DFT results

We ran HSE06 hybrid DFT on a substitutional vanadium impurity at the molybdenum site (site 1 of 4) in TaMo3 [P4/mmm] (1 in 24) and found that its DOS within ~0.4 eV of EF is 0.437 states/eV per atom.